formula & symmetry & theory & heat of formation [eV per atom] \\
\hline
BeMnFeNi & P1, triclinic & PBE & -0.01 \\
VPt$_2$NiSi$_2$ & Pmc2$_1$, orthorhombic & PBE & -0.56 \\